crystal & case & method & E$_{vac}$ − E$_{VBM}$ [eV] \\
\hline
GaInSSe & freestanding sheet & DFT-PBEsol & 5.8 \\